Computed values

Compound  Symmetry  Functional  Result
Cs2Ag2Cl5  P4/mmm  r2SCAN+rVV10  Ag-site Vzz -3.83 ×10²¹ V/m²; η of the EFG at Ag 0.00
La4Ni2Cu5  P2/m, No. 10  DFT (r2SCAN)  Ni-site Vzz 4.86 ×10²¹ V/m²; η of the EFG at Ni 0.70; absolute value of the nuclear quadrupole coupling constant of nickel 19.0 MHz; max. NQR freq. (Ni) 10.3 MHz
SrMgAg2Sn2  P-3m1, No. 164  DFT (r2SCAN)  Sr-site Vzz -0.10 ×10²¹ V/m²; η of the EFG at Sr 0.00; absolute value of the nuclear quadrupole coupling constant of strontium 0.724 MHz; max. NQR freq. (Sr) 0.121 MHz; Mg-site Vzz 0.33 ×10²¹ V/m²; η of the EFG at Mg 0.00
CaRh2O4  Fd-3m, No. 227  DFT (r2SCAN)  Ca-site Vzz 0.00 ×10²¹ V/m²; Rh-site Vzz -1.26 ×10²¹ V/m²; η of the EFG at Rh 0.00; O-site Vzz -5.66 ×10²¹ V/m²; η of the EFG at O 0.00; absolute value of the nuclear quadrupole coupling constant of oxygen 3.51 MHz